Simulation summary

crystal & system & theory & result \\
\hline
product complex of the gas-phase protolysis Hf(N(CH3)2)3Cp + N2H4 → Hf(N(CH3)2)2(NH2NH)Cp + HN(CH3)2 & total electron spin 0 & ωB97X-D3(BJ) & hydrogen–nitrogen distance for the bond that the reaction forms 1.02 Å; Mayer bond order of the new H–N bond made by the reaction 0.94 \\
reactant complex of the gas-phase reaction MoCp2 + Si(NH2)(OSiH3)3 → MoH(NHSi(OSiH3)3)Cp2 & triplet; second reactant: a molecular model of an amino group on oxide; surface modeled: silicon oxynitride & ωB97X-D3(BJ) & scissile H–N bond distance 1.01 Å; Mayer bond order of the reaction's scissile H–N bond 0.90; molybdenum–hydrogen distance for the bond that the reaction forms 2.91 Å; Mayer bond order of the new Mo–H bond made by the reaction 0.05; molybdenum–nitrogen distance for the bond that the reaction forms 3.88 Å; Mayer bond order of the new Mo–N bond made by the reaction 0.00 \\